At the r2SCAN meta-GGA level, La₂Fe₂CoPtB₄ (space group C222) (+0.75% axial strain in the [001] direction) shows a V/N of 14 Å^3/atom.

At the BEEF-vdW level, CaScSeS (space group R3m) shows a V/N of 22 Å^3/atom.

According to r²SCAN+rVV10, Ge₄SeTe₃ (space group Pmc2₁) has a V/N of 26 Å^3/atom.

According to WC, Y₂CN₂O₂ (space group P6₃/mmc) has a V/N of 14 Å^3/atom.

At the PET-OMat-S (machine-learned potential) level, Fe₂NiB (space group I-4) (+0.5% axial strain in the [001] direction) shows a V/N of 10 Å^3/atom.

At the SevenNet-0 (machine-learned potential) level, Ta2Ag9Ni (space group P4/mmm) (remark: doubtful: it relaxed to a cell whose proportions differ from the given one's by over 8%) shows a V/N of 18 Å^3/atom.

At the GGA-PBEsol level, Rb₂CoF₄ (space group I4/mmm) (opposite spins on successive (001) layers) shows a V/N of 16 Å^3/atom.

According to GGA-PBEsol, RuAl2 (space group I4/mmm) (+0.5% uniaxial strain along [001]) has a V/N of 14 Å^3/atom.

According to HSE06 hybrid DFT, ScInS₂ (space group R3m) has a V/N of 23 Å^3/atom.

At the r2SCAN meta-GGA level, In₅GaN₅As (space group Cm) (under biaxial strain of +1% in the (001) plane) shows a V/N of 17 Å^3/atom.

At the r2SCAN meta-GGA level, CoNi₃Al₄ (space group P4/mmm) shows a V/N of 12 Å^3/atom.

According to SevenNet-0 (machine-learned potential), ScZn₃AlO₆ (space group R3m) (under biaxial strain of -1.5% in the (11-20) plane) has a V/N of 11 Å^3/atom.